## monoclinic Ga$_4$NP$_2$As (Cm, #8), -1.5% uniaxial strain along [001]
SOGGA results
cell volume per atom: 17.8 Å3/atom

## tetragonal Mg$_4$HgS$_5$ (I$\bar{4}$, #82), +4.5% uniaxial strain along [110]
CHGNet 0.3.0 (machine-learned potential) results
cell volume per atom: 24.1 Å3/atom